DFT results

HSE06 run on Y₆PtTe₃S₂ in C2/m, Cl_{S}, 1 in 8 (remark: doubtful: it includes the strain energy of another functional's geometry) finished: energy of substitution = 1.47 eV
HSE06 run on TaCu₂Al in P4/mmm, (110) slab, 6.1 Å film finished: calculated energy band gap = 0.00 eV
PBEsol run on Hf2Cu2Ga in P4/mbm, neutral Cu interstitial, 30-atom cell finished: density of states within about 0.4 eV of the Fermi energy = 0.613 states/eV per atom
HSE06 run on Ir₇Ga in Fm3̄m, neutral Vac_{Ga}, 32-atom cell, Ga-rich (remark: doubtful: it includes the strain energy of another functional's geometry) finished: E_form = 3.00 eV
HSE12s run on La₃Pt₂Ge₄ in C2/m, (010) slab, 6.5 Å film finished: calculated energy band gap = 0.00 eV
WC run on BaSrZn2O4 in Amm2 finished: harmonic mean of the directional hole effective masses = 1.117 m₀, frequency of the highest optical mode at Γ in the computed cell = 662.4 cm⁻¹
HSE06 run on GaAl₄PAs₄ in Cm finished: calculated largest Eg near the Fermi energy = 2.097 eV, calculated highest occupied to lowest unoccupied eigenvalue gap = 2.097 eV
PET-OMAD-S (machine-learned potential) run on CdHgZn₆Se₈ in P4̄2m, neutral Seᵢ, 32-atom cell, from the pure elements finished: E_form = 1.84 eV
r2SCAN run on D022 TaPd3 in I4/mmm, Sn substituting for Pd (site 2 of 2), 1 in 27 finished: density of states within about 0.4 eV of the Fermi energy = 0.450 states/eV per atom
SevenNet-0 (machine-learned potential) run on GdPd₂Si in Pnma finished: formation energy from the elements = -0.96 eV per atom
PBEsol run on Sr₃EuMg₄Bi₈ in Amm2 finished: calculated energy band gap = 0.00 eV
HISS run on LiRuBi₂O₆ in P2₁/c, neutral Bi_{Li}, 40-atom cell (remark: not the ground state) finished: calculated largest Eg near the Fermi energy = 1.411 eV, calculated highest occupied to lowest unoccupied eigenvalue gap = 1.411 eV, total spin magnetic moment of the cell = 10 Bohr magnetons, highest spin moment of any atom = 1.869 Bohr magnetons
r2SCAN+SOC run on Pt₂Pd₅ in C2/m, (001) slab, 12.2 Å film finished: density of states within about 0.2 eV of the Fermi energy = 1.645 states/eV per atom
r2SCAN+SOC run on La₃Bi₂S in P3̄m1 (remark: doubtful: it includes the strain energy of another functional's geometry) finished: formation energy from the elements = -1.63 eV per atom
PET-OMat-S (machine-learned potential) run on CoNiCuAl₂ in P3m1 finished: elastic tensor component C44 = 44.22 GPa, Hill-averaged Poisson ratio = 0.321, polycrystalline longitudinal sound velocity = 5.971 km s⁻¹, polycrystalline shear wave velocity = 3.063 km s⁻¹, elastic-constant Debye temperature TD = 431.1 K
r2SCAN run on Ta₂NbP₃ in R32, (101̄0) slab, 4.9 Å film finished: ⟨dNN⟩ = 2.482 Å, slab thickness between the outermost nuclei = 3.759 Å, smallest interatomic separation = 2.465 Å
HSE06 run on Ba₃LaTi₄O₁₂ in P4/mmm, Sr_{Ba} (site 2 of 3), 1 in 6 finished: density of states within about 0.4 eV of the Fermi energy = 0.172 states/eV per atom
rev-vdW-DF2 run on Ti₄MoIr₅ in P4/mmm, (110) slab, 8.1 Å film (remark: doubtful: it includes the strain energy of another functional's geometry) finished: γ_surf = 2.75 J/m^2
PBEsol run on niobium diarsenide in C2/m, Mn_{Nb}, 1 in 16 finished: energy of substitution = 1.94 eV
SevenNet-l3i5 (machine-learned potential) run on BaGaF₅ in C2/c finished: elastic-constant Debye temperature TD = 259.0 K
HSE06 run on Zr3S2Se3Te, neutral Zr vacancy (next to 1 S, 4 Se and 1 Te) in a sheet, 27-atom cell, from the pure elements finished: E_form = 5.66 eV
HSEsol run on Rh₂PtIn in P4/mmm finished: density of states within about 0.4 eV of the Fermi energy = 0.550 states/eV per atom
BEEF-vdW run on Hf₃ZrO₈ in C2/m, neutral Vac_{O} (site 3 of 3), 36-atom cell, from the pure elements (remark: doubtful: it includes the strain energy of another functional's geometry) finished: E_form = 6.94 eV
PET-OMAD-S (machine-learned potential) run on Pb5CdS3Se3 in Pmm2, neutral Li interstitial, 24-atom cell, from the pure elements finished: E_form = -0.69 eV